Computed values

Within r²SCAN+D4, diyttrium triselenide (space group Cmcm, orthorhombic) is found to have a net magnetic moment of 0.00 μB per atom.
Ag4 I4 Pb1 Se1 (space group P3m1, trigonal) was studied in r2SCAN, where its net magnetic moment equals 0.00 μB per atom.